Calculated properties

monoclinic ZrO2 (space group P21/c), Cl on O's site, charge 0, at a 3-fold site of O, C1 symmetry, atom: the defect's Cl, with 3 Zr and 9 O as neighbours; RPBE at r2SCAN's lattice; single-atom (Einstein) wavenumber (stiffest axis, with all other atoms held) 423 cm-1
4H-silicon carbide, complex formed by a C-on-Si antisite defect and a Mg atom occupying a Si lattice site, 4H polytype, charge -2, C1 symmetry, atom: the defect's C, with 4 C as neighbours; r2SCAN; single-atom (Einstein) wavenumber (stiffest axis, with all other atoms held) 750 cm-1; single-atom (Einstein) wavenumber (middle axis, with all other atoms held) 675 cm-1; single-atom (Einstein) wavenumber (softest axis, with all other atoms held) 668 cm-1
h-boron nitride, complex formed by an O atom occupying a N lattice site and a vacant B site, at the measured lattice, charge -2, C2 symmetry, atom: the defect's O, with 2 B as neighbours; PBEsol; single-atom (Einstein) wavenumber (stiffest axis, with all other atoms held) 957 cm-1